formula	system	theory	remark	C-13 Fermi contact hyperfine constant A_iso of the most spin-polarized atom, charge state -2 [MHz]
a Si vacancy near the interface of SiO2 on 4H-SiC(11-20)	5.3 Å into the 4H-SiC from interface 2, at a site bonded to 4 C	hybrid DFT (HSE06)	one site in one model; this method missed its lab check	65.8